We ran PET-OMAD, quasi-harmonic to first order (on a structure that the potential relaxed and DFT didn't) on monoclinic RuP₄ and found that its average linear thermal expansion coefficient at 300 K (machine-learning potential) is 5.9 ppm/K, its MLIP-predicted mean CLTE, 300 K to 1000 K is 6.9 ppm/K and its mean Grüneisen constant at 300 K using a machine-learned force field is 1.18.
When Li₇Cr₂O₆F₃ (C2/m, no. 12) is calculated with a learned potential, quasi-harmonic to first order, on a structure that the potential relaxed and DFT didn't, the average linear thermal expansion coefficient at 300 K (machine-learning potential) is 21.6 ppm/K, the mean Grüneisen constant at 300 K using a machine-learned force field is 1.66 and the thermal pressure coefficient at 300 K from a machine-learning potential is 6.31 MPa/K.
We ran a learned potential, quasi-harmonic to first order, on a structure that the potential relaxed and DFT didn't on Ti₃Nb₂BP₃ (P6₃/mcm, no. 193) and found that its average linear thermal expansion coefficient at 300 K (machine-learning potential) is 9.1 ppm/K, its MLIP-predicted mean CLTE, 300 K to 1000 K is 10.0 ppm/K, its mean Grüneisen constant at 300 K using a machine-learned force field is 1.98, its thermal pressure coefficient at 300 K from a machine-learning potential is 5.13 MPa/K, its lattice thermal expansion coefficient (1/a)(da/dT) at 300 K with an ML potential is 5.6 ppm/K and its α_b (300 K, MLIP) is 5.6 ppm/K.
We ran a learned potential, quasi-harmonic to first order, on a structure that the potential relaxed and DFT didn't on Y₂Ni₂Sn (Immm, no. 71) and found that its average linear thermal expansion coefficient at 300 K (machine-learning potential) is 10.8 ppm/K, its MLIP-predicted mean CLTE, 300 K to 1000 K is 11.1 ppm/K, its mean Grüneisen constant at 300 K using a machine-learned force field is 1.53, its thermal pressure coefficient at 300 K from a machine-learning potential is 3.11 MPa/K, its lattice thermal expansion coefficient (1/a)(da/dT) at 300 K with an ML potential is 7.6 ppm/K and its α_b (300 K, MLIP) is 12.9 ppm/K.
We ran PET-MAD, quasi-harmonic to first order, on a structure that the potential relaxed and DFT didn't on LaTcSi₃ (I4mm, no. 107) and found that its average linear thermal expansion coefficient at 300 K (machine-learning potential) is 4.3 ppm/K, its MLIP-predicted mean CLTE, 300 K to 1000 K is 4.6 ppm/K, its mean Grüneisen constant at 300 K using a machine-learned force field is 0.58, its thermal pressure coefficient at 300 K from a machine-learning potential is 1.17 MPa/K, its lattice thermal expansion coefficient (1/a)(da/dT) at 300 K with an ML potential is 13.1 ppm/K and its α_b (300 K, MLIP) is 13.1 ppm/K.
We ran a learned potential, quasi-harmonic to first order, on a structure that the potential relaxed and DFT didn't on Mn₄AlB₄ (Immm, no. 71) and found that its average linear thermal expansion coefficient at 300 K (machine-learning potential) is 8.4 ppm/K, its MLIP-predicted mean CLTE, 300 K to 1000 K is 10.4 ppm/K, its mean Grüneisen constant at 300 K using a machine-learned force field is 1.57, its thermal pressure coefficient at 300 K from a machine-learning potential is 5.27 MPa/K, its lattice thermal expansion coefficient (1/a)(da/dT) at 300 K with an ML potential is 6.7 ppm/K and its α_b (300 K, MLIP) is 8.4 ppm/K.
We ran a learned potential, quasi-harmonic to first order, on a structure that the potential relaxed and DFT didn't on filled skutterudite BaIr₄As₁₂ and found that its average linear thermal expansion coefficient at 300 K (machine-learning potential) is 6.6 ppm/K, its MLIP-predicted mean CLTE, 300 K to 1000 K is 6.9 ppm/K, its mean Grüneisen constant at 300 K using a machine-learned force field is 1.29, its thermal pressure coefficient at 300 K from a machine-learning potential is 2.69 MPa/K, its lattice thermal expansion coefficient (1/a)(da/dT) at 300 K with an ML potential is 6.6 ppm/K and its α_b (300 K, MLIP) is 6.6 ppm/K.
When MgRuB (Pnma, no. 62) is calculated with a learned potential, quasi-harmonic to first order, on a structure that the potential relaxed and DFT didn't, the average linear thermal expansion coefficient at 300 K (machine-learning potential) is 10.1 ppm/K, the mean Grüneisen constant at 300 K using a machine-learned force field is 1.74, the thermal pressure coefficient at 300 K from a machine-learning potential is 4.94 MPa/K, the lattice thermal expansion coefficient (1/a)(da/dT) at 300 K with an ML potential is 11.4 ppm/K, the α_b (300 K, MLIP) is 22.0 ppm/K and the axial thermal expansivity (1/c)(dc/dT) at 300 K from an ML potential is -3.1 ppm/K.